Calculated properties

Crystal & System & Theory & Remark & Switching barrier [meV per formula unit] \\
\hline
Ca-substituted polar orthorhombic Hf$_{0.5}$Zr$_{0.5}$O$_2$ with Ca on 3.12% of cation sites and 1.56% of the O sites vacant to compensate it & (001) layer, +2% biaxial strain, one quasi-random Zr$_{16}$Hf$_{15}$CaO$_{63}$ structure, lowest polarization-inversion path found with no constraint on the path, 32 formula units & r2SCAN & not checked against measurements; the path passes a structure below both polar states; its saddle is one of uniform reversal & 10.1 \\
La-substituted wurtzite Al$_{0.67}$Sc$_{0.33}$N (16.7% cation-site substitution) & no applied stress, one quasirandom Al$_{24}$Sc$_{16}$La$_8$N$_{48}$ supercell, lowest-energy route found for polarity inversion of 48 f.u., path unconstrained & LDA & not checked against measurements & 34.5 \\